DFT results

orthorhombic Cu2NiO3 (Pmmn, orthorhombic) | r2SCAN+U | shear modulus μ 65 GPa | modulus of elasticity 166 GPa